amorphous InGaZnO_x (In/Ga/Zn molar ratio 4/2/3), O atom (bonded to 1 In and 3 Zn; 3.00 Å from the defect) at an O vacancy holding two H (charge +2; as one H on metal and a hydroxyl; the missing O was bonded to 1 In, 1 Ga and 2 Zn; nearest metals Ga at 1.8 Å, Zn at 2.1 Å, In at 2.5 Å, Zn at 2.9 Å and Zn at 3.5 Å)
functional: r²SCAN
remark: such values missed their lab check; a learned potential made the glass
¹⁷O NMR quadrupolar coupling parameter C_Q: 1.91 MHz
asymmetry parameter of the nuclear quadrupole interaction: 0.10

otherwise H-terminated Si(110), band of the bend of SiH bonded to three Si (4 modes per cell) at the reacting site after the step SiH2Cl2(g) → SiH2Cl* + Cl* (at two bonded surface atoms (bare Ge and bare Ge)), slab model with a cell area of 1.3 nm²
functional: PBEsol
remark: not checked against measurements; the product may have lower forms
I_IR per cell (E ⊥ surface): 1.0 km/mol